DFT results

Task: estimate the r²SCAN+rVV10 result for Nb4CrMoB4 in P4/m (cell parameters taken from Nb4CrCuB4).
Answer: D(E) averaged from about 0.2 eV below to about 0.2 eV above EF 0.316 states/eV per atom